First-principles data

Task: estimate the ωB97M-V with measured sublimation enthalpies result for the reaction Ir(acac)3(g) + 3/2 Si2H6(g) → Ir(s) + 3 SiH3OC(CH3)(CHC(CH3)(O))(g) (acac: acetylacetonate) (remark: this method missed its lab check).
Answer: enthalpy change of the reaction at 298 K -2.22 eV

Task: estimate the ωB97M-V with measured sublimation enthalpies result for the reaction Rh(acac)(CO)2(g) + 5 O2(g) → Rh(s) + 7 CO2(g) + 7/2 H2(g) (acac: acetylacetonate) (remark: this method missed its lab check).
Answer: enthalpy change of the reaction at 298 K -21.59 eV

Task: estimate the ωB97M(2) with measured sublimation enthalpies result for the reaction Mo((CH3)3CN)2(N(CH3)2)2(g) + 8/3 O3(g) → Mo(s) + 2 CH3C(CH2)CH3(g) + 4 CO2(g) + 7 H2(g) + 2 N2(g) (remark: the same calculation in ωB97M-V missed its lab check).
Answer: enthalpy change of the reaction at 298 K -19.97 eV

Task: estimate the ωB97M-V with measured sublimation enthalpies and rev-vdW-DF2's formation energy of the solid result for the reaction Co(acac)3(g) + 13/2 SiH2Cl2(g) → CoSi2(s) + 9/2 SiCl2(g) + 9/2 C2H2(g) + 6 CO(g) + 21/2 H2(g) + 4 HCl(g) (acac: acetylacetonate) (remark: this method missed its lab check).
Answer: enthalpy change of the reaction at 298 K 24.39 eV

Task: estimate the ωB97M-V with measured sublimation enthalpies and rev-vdW-DF2's formation energy of the solid result for the reaction 3 RhF6(g) + 17 SiH3Cl(g) → Rh3Si4(s) + 9/2 SiF4(g) + 17/2 SiCl2(g) + 51/2 H2(g) (remark: this method missed its lab check).
Answer: enthalpy change of the reaction at 298 K -49.54 eV

Q: What does CCSD(T) with measured sublimation enthalpies and rev-vdW-DF2's formation energy of the solid give for the reaction Ni(CO)4(g) + 4 SiH3Cl(g) → NiSi2(s) + 2 SiCl2(g) + 4 CO(g) + 6 H2(g)?
A: The enthalpy change of the reaction at 298 K is 3.18 eV.

Q: What does ωB97M(2) with measured sublimation enthalpies give for the reaction Ru(cod)(CO)3(g) + 8 HCOOH(g) → Ru(s) + 19 CO(g) + 14 H2(g) (cod: 1,5-cyclooctadiene) (remark: the same calculation in ωB97M-V missed its lab check)?
A: The enthalpy change of the reaction at 298 K is 14.24 eV.

Q: What does ωB97M(2) with measured sublimation enthalpies and rev-vdW-DF2's formation energy of the solid give for the reaction 3 AlH3(N(CH3)3)(g) + Ni(CO)4(g) → NiAl3(s) + 3 N(CH3)3(g) + 4 CO(g) + 9/2 H2(g) (remark: the same calculation in ωB97M-V missed its lab check)?
A: The enthalpy change of the reaction at 298 K is 2.87 eV.

Task: estimate the CCSD(T) with measured sublimation enthalpies and rev-vdW-DF2's formation energy of the solid result for the reaction MoO2Br2(g) + 5 SiH2I2(g) → MoSi2(s) + SiBr2(g) + 2 SiO(g) + 5 H2(g) + 5 I2(g).
Answer: enthalpy change of the reaction at 298 K 7.48 eV

Task: estimate the ωB97M-V with measured sublimation enthalpies and rev-vdW-DF2's formation energy of the solid result for the reaction TiF4(g) + 3 SiH3CH3(g) → TiSi2(s) + SiF4(g) + 3 H2(g) + 3 CH4(g) (remark: this method missed its lab check).
Answer: enthalpy change of the reaction at 298 K -3.04 eV

Q: What does CCSD(T) with measured sublimation enthalpies and rev-vdW-DF2's formation energy of the solid give for the reaction 2 Ni(PF3)4(g) + 1/2 Si2Cl6(g) + 3/2 H2(g) → Ni2Si(s) + 8 PF3(g) + 3 HCl(g)?
A: The enthalpy change of the reaction at 298 K is 4.12 eV.